Calculated properties

crystal; symmetry; case; functional; mean interatomic distance between magnesium and its 3 nearest neighbouring atoms [Å]; mean interatomic distance between cadmium and its 3 nearest neighbouring atoms [Å]
MgCdScN; #10; 1/1 superlattice; r2SCAN; 2.105; 2.370